Calculated properties

Formula & Case & Theory & Si 3p contribution to the orbital occupied by the extra electron at the optimized anion geometry [%] & O 2p contribution to the orbital occupied by the extra electron at the optimized anion geometry [%] & Cl 3p contribution to the orbital occupied by the extra electron at the optimized anion geometry [%] & Root-mean-square (RMS) radius of the orbital occupied by the extra electron in the geometry-optimized anion [Å] \\
\hline
gaseous SiCl(OSiH3) & name: chloro(siloxo)silicon & ωB97M-V//ωB97X-D3(BJ) & 86 & 6 & 5 & 2.0 \\